| crystal | theory | density of electronic states g(E) within roughly 0.2 eV on either side of the Fermi level [states/eV per atom] | average band velocity magnitude at EF [10⁵ m/s] | free-carrier plasma energy averaged over all directions [eV] | ⟨ρλ⟩ (orientational average) [10⁻¹⁶ Ω m²] |
|---|---|---|---|---|---|
| B19 IrMo | r²SCAN | 0.665 | 5.852 | 7.020 | 6.787 |